First-principles data

PET-OMat-S (machine-learned potential) predicts that TaNbC2 in #164 has a formation enthalpy of -0.6 eV per atom.
rSCAN gives a sheet of TiSSe (remark: doubtful: it includes the strain energy of another functional's geometry) a formation enthalpy of -1.4 eV per atom.
GGA-PBEsol gives Ga3P2As in Cc (-2% biaxial strain in the (001) plane) (remark: doubtful) an effective mass of electrons of 0.37 mₑ.
GGA-PBEsol predicts that In2B2P3As in #25 (+1.5% biaxial strain in the (100) plane) has a unit-cell parameter a of 3.506 Å, a b-axis length of 7.368 Å, a unit-cell parameter c of 5.683 Å, a crystallographic density Dx of 4.740 g/cm^3, a mean nearest-neighbour (NN) spacing of 2.180 Å and a shortest In nearest-neighbour distance of 2.496 Å.
LDA gives rutile titanium dioxide in #136 (+2.4% biaxial strain in the (001) plane) a ΔE vs. the undeformed cell of 13.64 meV/atom and an average in-plane stress (tensile positive) of 8.803 GPa.
GGA-PBEsol gives Mg3ZnS4 in #166 (on the lattice of Mg3ZnSe4) a theoretical Eg^dir of 1.766 eV.
MACE-MPA-0 (machine-learned potential) gives NaLiSn4O6 in P-3m1 a mean atomic volume of 17 Å3/atom.
GGA-PBEsol predicts that Ba4HfO6 in R-3c (+0.5% uniaxial strain along [0001]) has a theoretical Eg^dir of 3.120 eV.